Computed values

crystal; case; theory; remark; log10 of the rate constant of the reaction from the adsorbed state in s⁻¹ (250 °C)
amorphous SiO₂ surface with an OH density of 4.1 nm⁻²; "reaction O-H* + HfCl4 → O-HfCl3* + HCl at a full inhibitor layer of butyltrihydroxysilane (bound by Si(nBu)(OH)3 + H* → SiC4H11O2* + H2O; 2.8 per nm²), supercell area 1.45 nm², p_gas = 10 Pa"; transition-state theory on ωB97M-V//r2SCAN+rVV10; "not checked against measurements; one patch of a glass that a learned potential made; the slab has a lower form; with estimated vibrations"; -0.7